Computed values

Calculations on a neutral Li vacancy (6-fold site) in NaLi4NBr2 (R-3m) (32-atom cell, from the pure elements) with DFT-PBEsol yield an E_form of 1.32 eV.
Calculations on a neutral Ir monovacancy (V_Ir) (site 1 of 3) in trigonal Sc3Ir2Co (P-3m1, #164) (36-atom cell, from the pure elements) with r²SCAN+rVV10 (remark: doubtful: it includes the strain energy of another functional's geometry) yield an E_form of 3.61 eV.
With DFT-PBEsol, we obtain for neutral Li in an interstitial position (Li_i) in trigonal AgTlSnF6 (P312, #149) (27-atom cell, from the pure elements) an E_form of -2.03 eV.
Calculations on a neutral H monovacancy (V_H) (site 1 of 2) in monoclinic N2H3I3 (P21/m, #11) (32-atom cell, from the pure elements) with r²SCAN+rVV10 yield an E_form of 2.21 eV.
With DFT-r2SCAN, we obtain for a neutral Sc self-interstitial (Sc_i) in triclinic Sc6C2PSe3 (P-1, #2) (36-atom cell, from the pure elements) (remark: doubtful) an E_form of 4.26 eV.
With optB88-vdW, we obtain for a neutral Sb monovacancy (V_Sb) (site 2 of 6) in orthorhombic InGa7Sb8 (Pmm2, #25) (32-atom cell, from the pure elements) (remark: doubtful: it includes the strain energy of another functional's geometry) an E_form of 1.55 eV.
Calculations on a neutral N self-interstitial (N_i) in hexagonal HfNb2WN4 (P-6m2, #187) (32-atom cell, from the pure elements) with MACE-MPA-0 (machine-learned potential) yield an E_form of 1.25 eV.
With N12, we obtain for a neutral Na monovacancy (V_Na) (site 3 of 4) in triclinic Na4CoO4 (P-1, #2) (36-atom cell, from the pure elements) (remark: not the ground state; doubtful: it includes the strain energy of another functional's geometry) an E_form of 2.25 eV.